## Ru (Fm-3m), (111) surface, 8.7 Å film
DFT (PBEsol) results
surface energy: 2.82 J/m²

## ordered Ta₀.₅Nb₀.₅C (P-6m2, No. 187), (11-20) slab, t_film = 5.6 Å
SevenNet-l3i5 (machine-learned potential) results
surface energy: 1.97 J/m²

## bismuth oxytelluride (Bi₂O₂Te) (I4/mmm, No. 139), (1 0 1) slab, t_film = 11.5 Å
DFT (PBE) results
surface energy: 0.36 J/m²

## Co (Fm-3m), (111) surface, 6.0 Å film
MEAM (force field) results
surface energy: 1.92 J/m²
experiment: Co (Fm-3m): mean surface energy = 1.95 J/m² (solid at melting point)

## HfSiTa (Ima2, No. 46), (0 1 0) slab, t_film = 9.5 Å
DFT (PBE) results
remark: doubtful: it includes the strain energy of another functional's geometry
surface energy: 3.03 J/m²

## GaAl3As4 (P-3m1), (11-20) surface, 9.3 Å film
PET-OMAD-S (machine-learned potential) results
surface energy: 0.66 J/m²

## L12 FePt₃, (1 1 1) slab, t_film = 6.7 Å
MEAM (force field) results
remark: not the ground state
surface energy: 2.11 J/m²

## CIn₂S (R3m, No. 160), (11-20) slab, t_film = 7.7 Å
rev-vdW-DF2 results
remark: doubtful: it includes the strain energy of another functional's geometry
surface energy: 0.91 J/m²

## mercury(II) telluride (HgTe) (I-4m2, No. 119), (1 0 0) slab, t_film = 5.9 Å
DFT (LDA) results
remark: doubtful: it includes the strain energy of another functional's geometry
surface energy: 0.26 J/m²

## orthorhombic nickel monogermanide (Pnma, No. 62), (0 0 1) slab, t_film = 11.5 Å
DFT (PBE) results
remark: doubtful: it includes the strain energy of another functional's geometry
surface energy: 1.40 J/m²

## Ge₂NiPtTi₂ (R3m, No. 160), (11-20) slab, t_film = 8.1 Å
BLYP results
remark: doubtful: it includes the strain energy of another functional's geometry
surface energy: 1.69 J/m²

## In2AlPAs2 (Cm), (010) surface, 4.1 Å film
PET-MAD-S 1.6 (machine-learned potential) results
surface energy: 0.58 J/m²

## B2 AlPt, (1 1 0) slab, t_film = 15.3 Å
MEAM (force field) results
surface energy: 1.85 J/m²

## ordered Hg₀.₅Zn₀.₅Se (P3m1, No. 156), (11-20) slab, t_film = 6.2 Å
DFT (r2SCAN) results
surface energy: 0.23 J/m²

## CoMn₂NiP₂ (P2₁/m, No. 11), (0 1 0) slab, t_film = 6.8 Å
DFT (r2SCAN) results
remark: doubtful: it includes the strain energy of another functional's geometry
surface energy: 1.85 J/m²

## 6R-calcium disilicide, (11-20) slab, t_film = 3.9 Å
PBE+D3 results
remark: doubtful: it includes the strain energy of another functional's geometry
surface energy: 1.01 J/m²

## D011 nickel trialuminide, (0 1 0) slab, t_film = 3.7 Å
PET-OMat-S (machine-learned potential) results
surface energy: 1.55 J/m²

## hexagonal close-packed metallic silver, (0001) slab, t_film = 16.4 Å
EAM (force field) results
surface energy: 0.85 J/m²
experiment: Ag (phase not stated): mean surface energy = 1.12 J/m² (at melting point)

## Al₂As₃In₃P₂ (R3m, No. 160), (11-20) slab, t_film = 4.1 Å
DFT (r2SCAN) results
surface energy: 0.58 J/m²

## MgIn (P4/mmm), (101) surface, 13.1 Å film
DFT (PBEsol) results
remark: doubtful: it includes the strain energy of another functional's geometry
surface energy: 0.57 J/m²

## Nb2C (Pnma), (100) surface, 10.9 Å film
DFT (PBE) results
remark: doubtful: it includes the strain energy of another functional's geometry
surface energy: 3.14 J/m²

## AlGa₂N₃ (Imm2, No. 44), (0 1 0) slab, t_film = 4.8 Å
MACE-MPA-0 (machine-learned potential) results
surface energy: 1.66 J/m²

## As₄CdSY₄ (R3m, No. 160), (11-20) slab, t_film = 6.8 Å
PET-MAD-S 1.6 (machine-learned potential) results
surface energy: 0.75 J/m²

## titanium(II) selenide (TiSe) (Pnma, No. 62), (1 0 0) slab, t_film = 12.8 Å
PET-OMAD-S (machine-learned potential) results
remark: doubtful: the cells may differ in a second way, such as a distortion that only some of them made, so their differences needn't come from the stated change
surface energy: 1.47 J/m²